compound, symmetry, system, functional, remark, result
SrScSn, P4/nmm, -, PET-OMAD-S (machine-learned potential), without LO-TO splitting, highest zone-center phonon frequency 205 cm⁻¹
MnPt3, P63/mmc, "(0001) surface, 4.5 Å film", r²SCAN, -, work function 5.14 eV
Ba6Zn2HgIn3, Immm, -, r²SCAN, -, volume 37.0 Å³ per atom
MoMnFeGa, F-43m, "(110) surface, 8.2 Å film", PBEsol, -, net magnetic moment 0.49 μB per atom
(010)-oriented LiSbS surface, P2₁/m, 19.6 Å thin film, N12, "doubtful: the cells may differ in a second way, such as a distortion that only some of them made, so their differences needn't come from the stated change", surface energy 0.37 J/m²
HfTiV2O8, Cmmm, "(010) surface, 9.9 Å film", r²SCAN, -, work function 5.27 eV
MnFe₅Pd₃Ni₃, Cm, -, PBEsol, -, density of states within about 0.4 eV of the Fermi level 0.825 states/eV per atom; spin polarisation near the Fermi level -29.42 %; largest spin moment on one atom 3.463 μB
TaNb₂Mo₃, Cmm2, "substitutional Zr impurity at the Ta site (Zr_Ta), substituted fraction x = 1/4", SCAN+rVV10, -, density of states within about 0.4 eV of the Fermi level 0.749 states/eV per atom
TaWSe2Te2, P3m1, "As substituting for Se (site 2 of 4), 1 in 12", optB88-vdW, doubtful: it includes the strain energy of another functional's geometry, substitution energy 1.59 eV
ordered CsAu₂As₀.₅P₀.₅, Amm2, -, PBEsol, doubtful, hole mass (harmonic mean over directions) 0.584 m_e
V₂CuAl, P4/mmm, "substitutional Ag impurity at the Cu site (Ag_Cu), substituted fraction x = 1/8", LDA, doubtful: it includes the strain energy of another functional's geometry, substitution energy 0.69 eV
HfTa₂Mn₃, -, "(110)-oriented slab, t ≈ 9 Å, outermost Mn atoms replaced with Fe", HSE06, doubtful, work function 4.49 eV